When Al4TeSeS2 (space group No. 8) is calculated with DFT (LDA) (remark: doubtful), the hole mass (harmonic mean over directions) is 0.327 m_e.
We ran r2SCAN+D3(BJ) on a neutral Se monovacancy (site 1 of 4) in GaIn3Te2Se2 (space group No. 156) (48-atom host supercell, chemical potentials taken from the elemental phases) and found that its formation energy is 2.86 eV.
We ran DFT-PBEsol on Mo4Ta3 (space group No. 166) and found that its volume is 16.2 Å³/atom.
We ran SevenNet-0 (machine-learned potential) on Y2MgGeO6 (space group No. 148) and found that its lowest optical phonon at the zone centre (negative if imaginary) is 99.56 cm⁻¹.
We ran HSE06+D3 on TeAsCl (space group No. 36) and found that its calculated band gap is 1.79 eV.
When a Be substitutional on In in delafossite copper indium oxide (space group No. 166) (1 out of 7) is calculated with DFT (r2SCAN), the net spin moment of the cell is 1 μB and the largest spin moment on one atom is 0.187 μB.
We ran r2SCAN+D3(BJ) on a two-dimensional structure of NbHfS2Te2 (space group No. 10) (number of layers: 2) and found that its cleavage energy is 0.44 J/m2.
We ran DFT (r2SCAN) on a neutral Pt monovacancy (next to 2 Mo and 10 Pt) in Pt5Mo (space group No. 189) (36-atom supercell) and found that its density of states within about 0.4 eV of the Fermi level is 0.933 states/eV per atom.
We ran DFT (r2SCAN) on TaHf3Sc4N8 (space group No. 166) and found that its lattice constant a is 6.338 Å and its lattice constant c is 15.58 Å.
When a neutral Se monovacancy (site 4 of 4) in ZnSe (zinc selenide) (space group No. 160) (32-atom cell, Se-rich growth conditions) is calculated with r2SCAN+D3(BJ) (remark: doubtful: it includes the strain energy of another functional's geometry), the formation energy is 4.07 eV.
We ran HSE12s on ordered HgS0.5Se0.5 (space group No. 122) and found that its volume is 27.5 Å³/atom.
When a N substitutional on O (site 3 of 4) in Ti6O7 (space group No. 12) (1 out of 14) is calculated with DFT (r2SCAN), the density of states within about 0.4 eV of the Fermi level is 0.407 states/eV per atom.
When a Se substitutional on Cl in ZnAg2Cl4 (space group No. 82) (x_Se = 3.12%) is calculated with DFT (r2SCAN), the net spin moment of the cell is 1 μB and the largest spin moment on one atom is 0.361 μB.
We ran r2SCAN+rVV10 on SnMgKCsS4 (space group No. 23) and found that its volume is 27.2 Å³/atom.
We ran r2SCAN+rVV10 on neutral antisite Sc on the Ir sublattice in NiIrTiSc (space group No. 216) (32-atom supercell) and found that its density of states within about 0.4 eV of the Fermi level is 0.896 states/eV per atom.
When HfZr5In6 (space group Immm) is calculated with DFT (r2SCAN), the lattice constant a is 4.434 Å, the lattice constant b is 8.885 Å and the lattice constant c is 13.31 Å.
When neutral antisite W on the Se sublattice (site 6 of 6) in a sheet of WZrPdSe6 (27-atom supercell) is calculated with DFT (r2SCAN), the density of states within about 0.4 eV of the Fermi level is 0.285 states/eV per atom.
When Cu5Pd4 (space group No. 71) is calculated with DFT-PBEsol (remark: without LO-TO splitting), the highest zone-center phonon frequency is 248 cm-1.
When Zn2NiCuSi (space group No. 10) is calculated with MACE-MPA-0 (machine-learned potential), the volume is 13.9 Å³/atom.
When PdPt8 (space group No. 139) is calculated with hybrid DFT (HSE06), the calculated band gap is 0.00 eV.
When Rh2KAs2 (101) (space group No. 139) (film thickness 11.4 Å) is calculated with hybrid DFT (HSE06), the density of states within about 0.2 eV of the Fermi level is 0.331 states/eV per atom.
When PdRuSc2 (space group No. 123) is calculated with DFT (r2SCAN), the volume is 17.0 Å³/atom.
We ran MN15-L on BaCuS2 (space group P4/mmm) and found that its calculated band gap is 0.00 eV.
We ran hybrid DFT (HSE06) on FeYGe2 (11-20) (space group No. 166) (film thickness 6.0 Å) (remark: not the ground state) and found that its calculated band gap is 0.00 eV.